DFT results

DFT-LDA run on CdAlInO4 (Imma) finished: ΔE_mix vs. Fd-3m CdIn2O4 and Fd-3m CdAl2O4 = 32.24 meV atom⁻¹